Calculated properties

Compound	Symmetry	Case	Method	Remark	E<sub>form</sub> [eV]
TiAlNb<sub>2</sub>C<sub>4</sub>	P-1, triclinic	neutral titanium monovacancy, 32 atoms per supercell, pure elements as reference	DFT (LDA)	doubtful: it includes the strain energy of another functional's geometry	8.14
Ba<sub>4</sub>Sr<sub>5</sub>Ir	I4/mmm, tetragonal	neutral barium monovacancy, 30 atoms per supercell, pure elements as reference	r2SCAN+SOC	doubtful: it includes the strain energy of another functional's geometry	1.02